First-principles data

Calculations on the (001) surface of CuMnBiSe3 [P21/m] (16.5 Å film) with PBEsol+DMFT (remark: not the ground state) yield a long-time d-shell moment in the paramagnet (maximum over sites) of 4.813 μ_B and a maximum instantaneous local moment of a d shell of 4.833 μ_B.
With DFT-r2SCAN, we obtain for Sc7HfAs4 [I-42m, tetragonal] (remark: doubtful) an electronic DOS in a window of about ±0.4 eV centered on the Fermi energy of 0.703 states/eV per atom and a mixing enthalpy with respect to P4/nmm Sc2As and P4/nmm Hf2As of 0.766 meV atom⁻¹.
With DFT-r2SCAN, we obtain for CoCaSb2 [P4/nmm, tetragonal] a lattice parameter along the a axis of 4.331 Å and a c-axis length of 10.01 Å.
Calculations on a (100)-oriented surface of AuY [Cmcm, orthorhombic] (7.4 Å thick) with TM (remark: doubtful: it includes the strain energy of another functional's geometry) yield a specific surface energy of 1.39 J/m2.
With rVV10, we obtain for ordered YGaI0.5Cl3.5 [P1, triclinic] a formation enthalpy of -1.89 eV atom⁻¹.
Calculations on Li on the Ni site (LiNi) (site 2 of 2) in NiCoFeB3 [Cm, monoclinic] (site fraction 1/6) with PBEsol+DMFT yield a long-time d-shell moment in the paramagnet (maximum over sites) of 0.840 μ_B and a maximum instantaneous local moment of a d shell of 1.855 μ_B.
With SCAN+rVV10, we obtain for K4InBr4Cl [I4/m] (remark: doubtful: it includes the strain energy of another functional's geometry) a formation enthalpy of -1.87 eV atom⁻¹.
With HSE12s, we obtain for the neutral Mg vacancy (VMg) in Zn2Pd5Mg [I4/mmm, tetragonal] (32-atom simulation cell) an electronic DOS in a window of about ±0.4 eV centered on the Fermi energy of 0.185 states/eV per atom.